Computed values

- Ag2Te2S (C2/m): DFT-HSE06 (remark: doubtful: it includes the strain energy of another functional's geometry) ΔE_f -0.01 eV per atom
- CuInGa4O8 (F-43m), neutral Cu_Ga, 28 atoms per supercell, pure elements as reference: DFT-r2SCAN E_form 2.56 eV
- copper(III) oxide (Fdd2): DFT-HSE06 computed largest spacing between adjacent energy levels near the Fermi level 1.674 eV, computed electronic gap between occupied and empty levels 1.674 eV
- Cd3Sn3WO12 (R3), neutral V_Sn, 38 atoms per supercell, pure elements as reference: BEEF-vdW (remark: doubtful: it includes the strain energy of another functional's geometry) E_form 9.76 eV